First-principles data

ordered HgS0.25Se0.5Te0.25 in No. 12 by PET-OMAD-S (machine-learned potential) → bulk elastic modulus 65 GPa
KNa2TlBr4 in P2/m by DFT-HSE06 → D_calc 3.936 g/cm^3, mean distance to the closest neighbouring atom 3.113 Å, lattice constant a 7.725 Å, unit-cell edge length b 4.460 Å, c 7.890 Å, angle β between the conventional lattice vectors a and c 109.0 degrees